Computed values

DFT (PBEsol) run on γ-titanium aluminide finished: transverse acoustic velocity vT in polycrystalline form = 4.240 km s⁻¹, θD^el = 557.1 K
DFT-LDA run on Ca2InSb (space group Amm2) finished: transverse acoustic velocity vT in polycrystalline form = 2.284 km s⁻¹, θD^el = 248.7 K